{"compound": "tetragonal WNi₁₂Sn₂Te₂", "space_group": "I4mm, tetragonal", "method": "DFT-PBEsol", "G-modulus [GPa]": 67, "E [GPa]": 177}
{"compound": "Be2GeSiN4", "space_group": "Pmn21", "method": "G0W0 with spin-orbit coupling", "computed band gap [eV]": 6.50}